First-principles data

Crystal, Space group, System, Functional, Volume [Å³ per atom]
orthorhombic In4Sb3Bi, Amm2, -, r²SCAN+D3(BJ)+SOC, 35.5
hexagonal VHfCN, P-6m2, -, PBEsol, 10.1
Sn7S5SeTe, R3m, -, r2SCAN, 25.9
rhombohedral SnCuAu2, R3m, "(10-10) biaxial strain, ε = -0.5%", r2SCAN, 18.9